Computed values

GGA-PBEsol gives a neutral vanadium antisite on the titanium site in TiV₂N (P4/nmm) (calculated in a cell of 32 atoms) a N(E) within ~0.4 eV of E_F of 0.803 states/eV per atom. HISS gives RuSn₂ (I4/mcm) a N(E) within ~0.4 eV of E_F of 0.417 states/eV per atom, a shear modulus (VRH average) of 79.42 GPa, a VRH Young's modulus of 202.6 GPa, an elastic modulus C11 of 257.7 GPa, an elastic modulus C12 of 111.7 GPa and an elastic modulus C13 of 90.83 GPa. GGA-PBEsol gives In₇AsSb₆ (Cm) a N(E) within ~0.4 eV of E_F of 0.069 states/eV per atom. r2SCAN+SOC gives an Ag_Pt center in La₂PtCu₃ (Fmmm) (1/6 substitution) a N(E) within ~0.4 eV of E_F of 0.609 states/eV per atom. HISS gives MgY₂Ag (Fm3̄m) a N(E) within ~0.4 eV of E_F of 0.649 states/eV per atom. optB86b-vdW predicts that a neutral N interstitial in Mg14GaSn (P-6m2) (32-atom cell) has a N(E) within ~0.4 eV of E_F of 0.405 states/eV per atom. r2SCAN+rVV10 predicts that NbCo₃C₄ (Pm3̄m) has a N(E) within ~0.4 eV of E_F of 0.426 states/eV per atom. r2SCAN+SOC predicts that As substituting for Ge in LaAuGe (P-6m2) (1 in 12) has a N(E) within ~0.4 eV of E_F of 0.523 states/eV per atom.